At the HISS level, a (101) thin film of Sr₂Ag₂In (~9 Å thick, indexed on the ordered crystal's axes) shows an average DOS within approximately ±0.2 eV of the Fermi level of 0.516 states/eV per atom. At the rev-vdW-DF2 level, Pt7Ag2 (P-31m) shows an average DOS within approximately ±0.2 eV of the Fermi level of 1.175 states/eV per atom. At the DFT-HSE06 level, the (10-10) surface of ScAuSn (P63mc) (11.8 Å film) shows an average DOS within approximately ±0.2 eV of the Fermi level of 0.281 states/eV per atom. According to DFT-r2SCAN, a MnFe₂Pt₈(001) slab (C2/m, No. 12) (11.8 Å thick film) has an average DOS within approximately ±0.2 eV of the Fermi level of 0.674 states/eV per atom, a spin polarization near EF of -23.57 % and a maximum spin magnetic moment on a single atom of 4.110 μ_B. At the v2-sregTM level, a Ca₂YAu₃(010) slab (Cmmm, No. 65) (15.2 Å thick film) shows an average DOS within approximately ±0.2 eV of the Fermi level of 0.675 states/eV per atom. According to DFT-r2SCAN, a ScHf₂Zr₃N₆(010) slab (C2/m, No. 12) (9.6 Å thick film) has an average DOS within approximately ±0.2 eV of the Fermi level of 0.409 states/eV per atom. According to DFT (LDA), a Sc₅Ir₄Pd(110) slab (P4/mmm, No. 123) (6.7 Å thick film) has an average DOS within approximately ±0.2 eV of the Fermi level of 0.602 states/eV per atom. At the r2SCAN+SOC level, a Hf₂AgCu(110) slab (P4mm, No. 99) (14.1 Å thick film) shows an average DOS within approximately ±0.2 eV of the Fermi level of 0.625 states/eV per atom. According to mBEEF, the (10-10) surface of Sr3InO (P63/mmc) (12.6 Å film) has an average DOS within approximately ±0.2 eV of the Fermi level of 0.725 states/eV per atom. At the DFT-r2SCAN level, an Y₃Pd₂(100) slab (P4/mbm, No. 127) (7.7 Å thick film) shows an average DOS within approximately ±0.2 eV of the Fermi level of 1.086 states/eV per atom. According to DFT-HSE06, MgIrZn₂ (I4/mmm, No. 139) has an average DOS within approximately ±0.2 eV of the Fermi level of 0.290 states/eV per atom and a mean carrier speed at the Fermi energy of 8.458 10⁵ m/s. At the DFT-HSE06 level, SrNiCuSi (R3m, No. 160) shows an average DOS within approximately ±0.2 eV of the Fermi level of 0.356 states/eV per atom and a mean carrier speed at the Fermi energy of 6.892 10⁵ m/s. At the r2SCAN+SOC level, a Zr₅Ru₄Cu(101) slab (P4/mmm, No. 123) (12.6 Å thick film) shows an average DOS within approximately ±0.2 eV of the Fermi level of 0.615 states/eV per atom. According to DFT-HSE06, HfPd4In3 (I4/mmm) has an average DOS within approximately ±0.2 eV of the Fermi level of 0.205 states/eV per atom. According to r2SCAN+D3(BJ), the (11-20) surface of TaTi2SiC4 (P3m1) (4.9 Å film) has an average DOS within approximately ±0.2 eV of the Fermi level of 0.175 states/eV per atom. According to DFT-r2SCAN, a (001) film of CrRh2 (about 11 Å thick, with V for the outermost Cr) has an average DOS within approximately ±0.2 eV of the Fermi level of 0.814 states/eV per atom. At the DFT-HSE06 level, a LaPdAuAg(11-20) slab (R3m, No. 160) (4.6 Å thick film) shows an average DOS within approximately ±0.2 eV of the Fermi level of 0.373 states/eV per atom. According to SG4, an YPd₂Sn₂(100) slab (P4/nmm, No. 129) (4.4 Å thick film) has an average DOS within approximately ±0.2 eV of the Fermi level of 0.590 states/eV per atom. According to DFT-HSE06, a Ta₃Nb₅(110) slab (P4/mmm, No. 123) (4.6 Å thick film) has an average DOS within approximately ±0.2 eV of the Fermi level of 0.778 states/eV per atom. At the DFT-HSE06 level, a V₈Ir(110) slab (I4/mmm, No. 139) (18.8 Å thick film) shows an average DOS within approximately ±0.2 eV of the Fermi level of 0.787 states/eV per atom. According to HSEsol, a MgZrPd₂(110) slab (P4/mmm, No. 123) (9.1 Å thick film) has an average DOS within approximately ±0.2 eV of the Fermi level of 0.484 states/eV per atom. According to DFT-PBEsol, a (110) thin film of MgTi₂Mo (thickness t ≈ 9 Å (ordered-cell indices), Ag substitution at the outermost Mg sites) has an average DOS within approximately ±0.2 eV of the Fermi level of 1.120 states/eV per atom. According to rev-vdW-DF2, MnIr₂Al₄ (R-3m, No. 166) has an average DOS within approximately ±0.2 eV of the Fermi level of 0.326 states/eV per atom, a spin polarization near EF of -22.53 % and a maximum spin magnetic moment on a single atom of 3.022 μ_B. At the OFR2 level, a sheet of Nb3WSe8 (Cm) (1 layer) shows an average DOS within approximately ±0.2 eV of the Fermi level of 0.547 states/eV per atom. According to DFT-PBEsol, EuHgPb (P6₃mc, No. 186) (remark: doubtful: the average over energy may be far from the value at the Fermi level itself, and can even change the other way) has an average DOS within approximately ±0.2 eV of the Fermi level of 0.872 states/eV per atom and a spin polarization near EF of 84.54 %. According to HSE12, a Mn₂FeGa(110) slab (Fm-3m, No. 225) (6.1 Å thick film) has an average DOS within approximately ±0.2 eV of the Fermi level of 0.203 states/eV per atom, a spin polarization near EF of 25.65 % and a maximum spin magnetic moment on a single atom of 4.055 μ_B. According to DFT (LDA), a V₃B₂(100) slab (P4/mbm, No. 127) (11.4 Å thick film) has an average DOS within approximately ±0.2 eV of the Fermi level of 0.636 states/eV per atom. According to MS0, a 2D sheet of ZrV₂Te₆ (C2/m, No. 12) (2 layers thick) (remark: doubtful: the cells may differ in a second way, such as a distortion that only some of them made, so their differences needn't come from the stated change) has an average DOS within approximately ±0.2 eV of the Fermi level of 0.429 states/eV per atom, a spin polarization near EF of 55.03 % and a maximum spin magnetic moment on a single atom of 1.664 μ_B. According to DFT-PBEsol, a ScNiSn(10-10) slab (P-62m, No. 189) (6.2 Å thick film) has an average DOS within approximately ±0.2 eV of the Fermi level of 0.706 states/eV per atom. At the DFT-r2SCAN level, a Pt₄In(001) slab (Imma, No. 74) (20.8 Å thick film) shows an average DOS within approximately ±0.2 eV of the Fermi level of 0.711 states/eV per atom. At the DFT-r2SCAN level, the (100) surface of BaIr2BAs (I4mm) (11.9 Å film) shows an average DOS within approximately ±0.2 eV of the Fermi level of 0.330 states/eV per atom. At the DFT-HSE06 level, a BaYPt₂P₂(11-20) slab (P-3m1, No. 164) (4.1 Å thick film) (remark: doubtful) shows an average DOS within approximately ±0.2 eV of the Fermi level of 0.338 states/eV per atom.